crystal & system & functional & remark & result \\
\hline
clean TiN(100) surface & C atom (bonded to 3 H and N; one of 8 alike) of intact adsorbed Hf(NMe2)4, surface coverage 0.86 nm⁻² & r2SCAN ΔSCF on r2SCAN+rVV10 geometries & not checked against measurements & initial-state term of the carbon 1s core-level shift (CLS) after adding the adsorbate-free surface's work function, taking carbon bonded to 3 H and N in an isolated Hf[N(CH₃)₂]₄ molecule as zero 0.34 eV \\
H/Ru(0001) (1 ML, fcc hollow) & C atom (bonded to H and 2 N; C-N 1.32 to 1.34 Å) of intact adsorbed 1,2,4-triazole, surface coverage 0.99 nm⁻² & r2SCAN ΔSCF on r2SCAN+rVV10 geometries & not checked against measurements & initial-state part of the C 1s shift (relative to C bonded to H and 2 N in gaseous triazole, 1.32 and 1.34 Å from its heavy neighbours, after adding the adsorbate-free surface's work function) 1.14 eV \\